r2SCAN+rVV10 predicts that magnesium zinc tin antimonide (MgZnSn2Sb4) in I-4 has a volume of 32.7 Å³/atom.

r2SCAN meta-GGA predicts that intermetallic SrPdHg4 in Cmcm has a volume of 24.6 Å³/atom.

r2SCAN meta-GGA predicts that C15 HfCr2 has a volume of 15.7 Å³/atom.

r2SCAN meta-GGA predicts that titanium tungsten carbide (Ti3WC4) in I4/mmm has a volume of 10.1 Å³/atom.